Computed values

When Nb$_\text{Ta}^{0}$ in orthorhombic ordered Ta$_{0.5}$Nb$_{0.5}$C (Pmma) (32-atom cell, μ$_{i}$ = μ$_{i}$(pure element)) is calculated with GGA-PBEsol, the defect formation energy is 0.10 eV.

We ran PET-OMat-S (machine-learned potential) on a neutral Ga interstitial in MgSc2Ga2 (P4/mbm) (30-atom cell, from the pure elements) and found that its defect formation energy is 0.88 eV.

We ran PET-OMat-S (machine-learned potential) on H$_\text{i}^{0}$ in C16 Zr$_{2}$Ni (supercell size: 24 atoms, chemical potential limit: Ni-rich) and found that its defect formation energy is -0.47 eV.

When a neutral As-on-P antisite in CuPt-ordered Ga2PAs (R3m) (28-atom cell, from the pure elements) is calculated with DFT-LDA (remark: doubtful: it includes the strain energy of another functional's geometry), the defect formation energy is 0.02 eV.

We ran r2SCAN meta-GGA on V$_\text{As}^{0}$ (6-fold site) in a sheet of As$_{2}$Se$_{3}$ (supercell size: 30 atoms, chemical potential limit: Se-rich) (remark: doubtful: it includes the strain energy of another functional's geometry) and found that its defect formation energy is 1.95 eV.

We ran SevenNet-l3i5 (machine-learned potential) on V$_\text{Sb}^{0}$ in cubic CoSb$_{3}$ (Im$\bar{3}$) (supercell size: 32 atoms, chemical potential limit: Sb-rich) and found that its defect formation energy is 2.12 eV.

We ran PBE+D3(BJ) on V$_\text{Te}^{0}$ in trigonal HfSeTe (P3m1) (27-atom cell, μ$_{i}$ = μ$_{i}$(pure element)) and found that its defect formation energy is 2.80 eV.

We ran MACE-MPA-0 (machine-learned potential) on Se$_\text{i}^{0}$ in hexagonal TaWS$_{2}$Se$_{2}$ (P$\bar{6}$m2) (24-atom cell, μ$_{i}$ = μ$_{i}$(pure element)) (remark: doubtful: it includes the strain energy of another functional's geometry) and found that its defect formation energy is 3.41 eV.

We ran r2SCAN meta-GGA on a neutral Al vacancy in theta-Al2Cu (I4/mcm) (24-atom cell, Al-rich) and found that its defect formation energy is 1.37 eV.

When a neutral Cu interstitial in Mn2O3 (Ia-3) (40-atom cell, Mn-rich) is calculated with GGA-PBEsol, the defect formation energy is 3.01 eV.

When V$_\text{As}^{0}$ (site 4 of 4) in monoclinic ordered Al$_{0.5}$Ga$_{0.5}$As (Cm) (36-atom cell, μ$_{i}$ = μ$_{i}$(pure element)) is calculated with DFT-LDA, the defect formation energy is 3.59 eV.

We ran GGA-PBEsol on V$_\text{Si}^{0}$ (next to 3 Mo, 5 Si and 2 W) in monoclinic ordered W$_{0.5}$Mo$_{0.5}$Si$_{2}$ (C2/m) (36-atom cell, μ$_{i}$ = μ$_{i}$(pure element)) and found that its defect formation energy is 3.01 eV.

We ran SevenNet-0 (machine-learned potential) on V$_\text{Sn}^{0}$ in monoclinic SnGeSi$_{4}$ (P2$_{1}$) (24-atom cell, μ$_{i}$ = μ$_{i}$(pure element)) and found that its defect formation energy is 2.19 eV.

When Se$_\text{i}^{0}$ in monoclinic CdZn$_{5}$Se$_{5}$Te (Cm) (36-atom cell, μ$_{i}$ = μ$_{i}$(pure element)) is calculated with DFT-LDA (remark: doubtful: it includes the strain energy of another functional's geometry), the defect formation energy is 1.56 eV.

We ran GGA-PBE on Ca$_\text{Bi}^{0}$ in rhombohedral CaAg$_{4}$Bi$_{2}$ (R$\bar{3}$m) (28-atom cell, μ$_{i}$ = μ$_{i}$(pure element)) and found that its defect formation energy is 0.19 eV.

We ran GGA-PBEsol on Se$_\text{Sb}^{0}$ in a sheet of ScSbSeTe$_{2}$ (35-atom cell, μ$_{i}$ = μ$_{i}$(pure element)) and found that its defect formation energy is 1.02 eV.